{"compound": "Cu2BaP4", "space_group": "I4/mmm", "method": "MACE-MPA-0 (machine-learned potential)", "second-order elastic constant C44 [GPa]": 33.02, "Poisson's ratio (Hill)": 0.419, "longitudinal wave velocity of the polycrystalline aggregate [km/s]": 4.105, "transverse elastic wave velocity in the polycrystal [km/s]": 1.529, "elastic Debye temperature θ_D [K]": 190.3}
{"compound": "HfMoSi", "space_group": "P-62m", "method": "PET-OMAD-S (machine-learned potential)", "second-order elastic constant C44 [GPa]": 110.2, "Poisson's ratio (Hill)": 0.282, "longitudinal wave velocity of the polycrystalline aggregate [km/s]": 5.384, "transverse elastic wave velocity in the polycrystal [km/s]": 2.968, "elastic Debye temperature θ_D [K]": 389.7}